{"formula": "orthorhombic PoTeSe", "sg": "Pmn21", "xc": "HSE06 with spin-orbit coupling", "theoretical band-gap energy [eV]": 0.99}
{"formula": "monoclinic ZrNb2O7", "sg": "Cm", "xc": "r2SCAN+rVV10", "theoretical band-gap energy [eV]": 2.84}
{"formula": "hexagonal KAuTe", "sg": "P63/mmc", "xc": "HSE06", "theoretical band-gap energy [eV]": 0.00}
{"formula": "tetragonal Ra6Bi2O11", "sg": "I-4", "xc": "HSE06", "theoretical band-gap energy [eV]": 2.01}